Computed values

Within LAK on r2SCAN geometries, GaAlAs2 (P-4m2) with Be on 12.5% of the Al sites (1.4×10²¹ cm⁻³) (ordered alloy, periodic array of neutral dopants, at the undoped r2SCAN lattice, no spin-orbit coupling) (remark: not checked against measurements) is found to have an energy of the Γ valley above the CBM (undoped) of 0.142 eV, a change in Γ-valley energy upon doping, measured from the conduction band edge of 0.009 eV, a height of the conduction valley at 0.94 of the Γ-to-M distance above the conduction band minimum in the pristine host of 0.247 eV and a change on doping in the energy of the conduction valley at 0.94 of the way from Γ to M relative to the band edge of 0.030 eV.
Within LAK on r2SCAN geometries, GaAlAs2 (P-4m2) with Si on 3.12% of the Al sites (3.4×10²⁰ cm⁻³) (ordered alloy, periodic array of neutral dopants, at the undoped r2SCAN lattice, no spin-orbit coupling) (remark: not checked against measurements) is found to have an energy of the Γ valley above the CBM (undoped) of 0.144 eV, a change in Γ-valley energy upon doping, measured from the conduction band edge of -0.035 eV, a height of the conduction valley at 0.94 of the Γ-to-M distance above the conduction band minimum in the pristine host of 0.248 eV and a change on doping in the energy of the conduction valley at 0.94 of the way from Γ to M relative to the band edge of 0.007 eV.
carbon-doped GaAlAs$_2$ (P-4m2) with [C_Al] = 1.4×10²¹ cm⁻³ (12.5% of that sublattice) (neutral dopants arranged periodically in an ordered alloy, fixed undoped r2SCAN cell, without spin-orbit interaction) was studied in TASK on r2SCAN geometries (remark: not checked against measurements), where its energy of the Γ valley above the CBM (undoped) equals 0.159 eV, its change in Γ-valley energy upon doping, measured from the conduction band edge equals 0.333 eV, its height of the conduction valley at 0.94 of the Γ-to-M distance above the conduction band minimum in the pristine host equals 0.352 eV and its change on doping in the energy of the conduction valley at 0.94 of the way from Γ to M relative to the band edge equals 0.036 eV.
heavily oxygen-doped germanium (Fd-3m, 3.12% of sites substituted, 1.4×10²¹ cm⁻³) (periodic array of neutral dopants, at the undoped r2SCAN lattice, site symmetry mm2, no spin-orbit coupling, conduction band edge taken at L) was studied in LAK on r2SCAN geometries (remark: not checked against measurements; the host is distorted throughout the cell; another form is close in energy, and other methods may prefer it; its carriers are neither clearly free nor bound), where its energy of the Γ valley above the CBM (undoped) equals 0.032 eV, its energy of the conduction-band valley 0.81 of the way from the zone centre to X in the undoped crystal, measured from the conduction-band edge equals 0.301 eV and its change from undoped to doped in the band-edge-referenced energy of the conduction valley 0.81 of the way from the zone centre to X equals -0.233 eV.